Calculated properties

RPBE run on Ti at the Σ13 (510)[001] symmetric tilt grain boundary in fcc Al, one solute atom per 1.22 nm² (remark: the same calculation in r2SCAN missed its lab check; may depend on the cell's size) finished: segregation energy from a substitutional site in bulk Al (negative if bound) (most stable site) = -0.12 eV